Simulation summary

## lithium scandium oxide LiSc2O3 (C2/m)
DFT (r2SCAN) results
volume: 10.3 Å³/atom

## silver magnesium scandium fluoride Ag2MgScF7 (Imm2)
DFT (r2SCAN) results
volume: 13.7 Å³/atom

## silver gold oxide AgAuO2 (P21/c)
DFT (r2SCAN) results
shear modulus: 21 GPa
Young's modulus: 58 GPa

## (101)-oriented Na2BSO4F3 surface (P-1)
DFT (r2SCAN) results
surface energy: 0.26 J/m2

## Sc3Co2 (C2/m)
DFT (PBEsol) results
net magnetic moment: 0.00 μB/atom

## silver magnesium gallium sulfide AgMg2GaS4 (I-42m)
G0W0@r2SCAN, before the exciton results
calculated band gap by G0W0, before the exciton: 3.72 eV

## zinc-blende AlP (F-43m)
hybrid DFT (HSE06) results
calculated least direct gap: 4.20 eV
experimental value: smallest direct gap = 3.55 eV (300 K)

## AuAsS (Pca21)
vdW-DF3-opt2 results
density: 7.68 g/cm³
energy above competing phases: 5 meV/atom